First-principles data

Crystal	System	Theory	Remark	Result
a-InGaO (In:Ga = 1:2)	O atom (of a hydroxyl; neighbours Ga at 1.97 Å (which has 4 O), In at 2.21 Å (6 O), In at 2.42 Å (6 O); H at 0.995 Å; 1.0 Å from the defect) at interstitial H (charge +1; as a hydroxyl; nearest metals Ga at 2.3 Å, In at 2.6 Å, In at 2.6 Å, Ga at 2.7 Å and Ga at 2.7 Å)	r²SCAN with a full core hole	such values missed their lab check; a learned potential made the glass	shift of the onset of the O K-edge absorption (relative to the same atom without the defect) 1.79 eV; shift of the centroid of the O K-edge absorption (relative to the same atom without the defect) 1.04 eV
the reaction HCOOH* → CHOH* + O* on Ru(0001) precovered with 1.3 hfac per nm²	1.59 nm² cell, hfac: hexafluoroacetylacetonate	RPBE//rev-vdW-DF2	an adsorbed state may be short-lived	activation barrier from the adsorbed reactant 1.08 eV